Simulation summary

otherwise H-covered Si(110), reaction Cl* + H* → HCl(g) (recombinative desorption) at two bonded surface atoms (Si-Cl and Ge-H), 1.25 nm² cell by transition-state theory on rev-vdW-DF2//r2SCAN+rVV10 (remark: r2SCAN+rVV10 missed its lab check on barriers; the products lie above the transition state) => log10(k/s⁻¹) at 400 °C -2.5, log10(k/s⁻¹) at 600 °C 1.2, log10(k/s⁻¹) at 800 °C 3.5, log10(k/s⁻¹) at 1000 °C 5.1
α-cristobalite SiO2(101) with 4.9 single silanols per nm², reaction O-Hf(C5H5)(OH)2* + H2O → O-Hf(OH)3* + CpH (co-reactant's ligand exchange; following O-H* + HfCp(NMe2)3 → O-Hf(C5H5)(NMe2)2* + HNMe2 and then O-Hf(C5H5)(NMe2)2* + H2O → O-Hf(C5H5)(NMe2)(OH)* + HNMe2 and then O-Hf(C5H5)(NMe2)(OH)* + H2O → O-Hf(C5H5)(OH)2* + HNMe2; the grafted Hf is bonded to one O of the surface), 1.63 nm² cell by transition-state theory on HSE06-D3(BJ)//r2SCAN+rVV10 (remark: r2SCAN+rVV10 missed its lab check on barriers; a higher saddle may lie on the way) => log10 k_ads→TS (k in s⁻¹) at 300 °C 1.9, log10 k_ads→TS (k in s⁻¹) at 400 °C 3.6
Cl-Si(100) surface (2×1, 1 Cl on each dimer atom), etch step (*Si)2(*SiCl)SiCl + H2O(g) + H2O(g) → (*Si)2(*SiCl)Si(OH) + HCl(g) + H2O(g) (H2O replacing Cl, with a second H2O as the proton's relay), 1.18 nm² cell by transition-state theory on rev-vdW-DF2//r2SCAN+rVV10 (remark: r2SCAN+rVV10 missed its lab check on barriers; the products lie above the transition state) => log10 of the elementary-step rate constant in s⁻¹ from the adsorbed state at T = 25 °C 9.1, log10 of the elementary-step rate constant in s⁻¹ from the adsorbed state at T = 250 °C 10.4, log10 of the elementary-step rate constant in s⁻¹ from the adsorbed state at T = 600 °C 11.2
β-Si3N4(0001) terminated with 6.0 NH2 and 6.0 NH groups per nm², reaction N-H* + SiH2Cl2 → N-SiHCl2* + H2 (first ligand exchange), 1.50 nm² cell by transition-state theory on r2SCAN+rVV10 (remark: this method missed its lab check on barriers; other bonds change too) => log10 surface reaction rate constant (s⁻¹, from the adsorbed state, 300 °C) 2.5, log10 surface reaction rate constant (s⁻¹, from the adsorbed state, 400 °C) 3.9